DFT results

| compound | symmetry | theory | remark | Wiedemann–Franz estimate of κ_e at T = 300 K [W m-1 K-1] | bulk modulus divided by modulus of rigidity | longitudinal speed of sound [km/s] | S-wave velocity V_S [km/s] | mean acoustic wave velocity [km/s] | Θ_D [K] | κ_min [W m-1 K-1] |
|---|---|---|---|---|---|---|---|---|---|---|
| Zr2CTe | P6_3/mmc, hexagonal | r²SCAN | metallic, and in good metals electrons carry most of the heat | 41 | 1.47 | 6.07 | 3.62 | 4.01 | 454 | 1.1 |
| Y3PtZn3Si2 | P-62m, hexagonal | r²SCAN | metallic, and in good metals electrons carry most of the heat | 11 | 1.86 | 4.86 | 2.72 | 3.02 | 336 | 0.80 |